First-principles data

Task: estimate the GGA-PBEsol result for MnZn2CoSe4 (manganese zinc cobalt selenide) (P-42m) (+1.5% uniaxial strain along [001]) (remark: doubtful; without LO-TO splitting).
Answer: highest-frequency Γ mode without LO–TO splitting 270 1/cm